Computed values

1. Co4Pd (10-11) surface (R-3m), film thickness 6.6 Å: GGA-PBEsol mean distance to the nearest neighbour 2.373 Å, distance between the film's outermost nuclei 5.633 Å, shortest distance between two atoms 2.303 Å
2. InGa3AlN5 (R3m), neutral Ga vacancy (site 1 of 3), 40-atom cell: r2SCAN meta-GGA net spin moment of the cell 3 μB, largest spin moment on one atom 0.655 μB
3. Ti2NiAl3, (10-10) surface slab, ≈9-Å-thick layer with the outermost Al substituted by Pt, indices in the ordered crystal's lattice basis: HSE06 hybrid DFT (remark: doubtful) work function 4.07 eV
4. Ni6AlTe2 (Cm), V(Te)[0] (8-fold site), supercell of 36 atoms: r2SCAN meta-GGA density of states within about 0.4 eV of the Fermi level 0.861 states/eV per atom
5. CdHgSSe (Cm), Br substituting for S (site 1 of 4), 1 in 8: vdW-DF-cx (remark: doubtful: it includes the strain energy of another functional's geometry) substitution energy 0.11 eV
6. Sc2CoAl3 (P63/mmc): GGA-PBEsol formation energy -0.55 eV per atom
7. Mg2YAs2 (P-3m1), (0001) surface, 13.7 Å film: r2SCAN meta-GGA density of states within about 0.2 eV of the Fermi level 0.414 states/eV per atom
8. GaAl3SbPAs2 (Amm2): r2SCAN meta-GGA electron effective mass 0.27 electron masses
9. Ti4Nb3Pt2 (P-3m1), neutral Nb vacancy (14-fold site), 36-atom cell, from the pure elements: GGA-PBEsol formation energy 2.23 eV
10. HgTlCl, (100) surface slab, ≈9-Å-thick layer with the outermost Cl substituted by I, indices in the ordered crystal's lattice basis: HSE06 hybrid DFT ionization energy 5.24 eV
11. Co2Ni3Al2 (100) surface (C2/m), film thickness 3.7 Å: HISS (remark: doubtful: it includes the strain energy of another functional's geometry) surface energy 1.85 J/m²
12. CaPd4Ge2 (P42/mnm): PET-OMat-S (machine-learned potential) lowest optical phonon at the zone centre (negative if imaginary) 72.09 cm⁻¹